First-principles data

formula, case, theory, remark, result
amorphous Ga-Zn oxide (Ga:Zn = 1:5), "O atom (neighbours Ga at 1.87 Å (which has 4 O), Ga at 1.90 Å (4 O), Ga at 1.92 Å (4 O)), defect-free, quenched sample 7, 1 eV broadening, energy scale calibrated to ZnO's measured peak", r²SCAN with half a core hole, such values missed their lab check; a learned potential made the glass, onset of the O K-edge absorption (where the cross-section reaches 0.25 Mb) 532.81 eV; centroid of the O K-edge absorption (over 528 to 548 eV) 539.23 eV; peak energy of the O K-edge absorption (1st of 3 peaks) 536.7 eV; peak energy of the O K-edge absorption (2nd of 3 peaks) 539.8 eV; peak energy of the O K-edge absorption (3rd of 3 peaks) 543.8 eV
bare (-111) surface of monoclinic ZrO2, "ligand transfer O* + TiF4 → O-TiF3* + F*, which hands F to a top Zr atom (originally bonded to 6 O), 1.33 nm² surface cell", ωB97M-V//r²SCAN+rVV10, not checked against measurements, activation barrier (from the adsorbed state) 0.34 eV; transition-state energy (relative to the separated reactants) -2.67 eV; reverse barrier 0.15 eV; overall barrier (largest rise from any state to a later one) 0.34 eV
the first transition state in the aqueous cleavage of the Si-Si bond of Si(SiH3)F2-SiH3 (a cluster model of silicon) by OH⁻, "4 further explicit waters, etchant at 1 mol/L, associative path; at this point: Si-O forms and 2 H transfers", B3LYP-D4/C-PCM, -, Si-Si distance (bond to the leaving group) 2.348 Å; magnitude of the imaginary frequency 834 cm-1; Si-O distance (forming bond) 2.509 Å; angle between the forming bond and the bond to the leaving group 77 degrees
monoclinic HfO2, "pair made of a S dopant on an O site and a W dopant on a Hf site, charge -1, spin 3/2, on the O site with 3 Hf at a mean 2.08 Å, about C1 symmetry, nucleus: W with 5 O at 2.02 to 2.20 Å and 1 S at 2.29 Å, part of the defect and with the most spin", r²SCAN on HSE06 geometries, -, net spin on the atom (in its Voronoi cell) 2.134 electrons